With HISS, we obtain for missing O atom near the interface of amorphous Al2O3 with amorphous In3GaZn2O8 (in the amorphous Al2O3, 0.4 Å away from interface 1) (remark: one site in one model; one charge is only metastable; the same calculation in HSE06 missed its lab check) an ε(+1/0) − E_VBM, a-In3GaZn2O8 of 3.44 eV.
With HSE06, we obtain for an O vacancy with added H near the interface of amorphous HfO2 on amorphous In3GaZn2O8 (2.0 Å into the amorphous HfO2 from interface 1) (remark: one site in one model; one charge is only metastable; the passivant doesn't stay bonded at the defect; its depth differs with its charge; this method missed its lab check) an ε(+3/+1) − E_VBM, a-In3GaZn2O8 of 2.80 eV.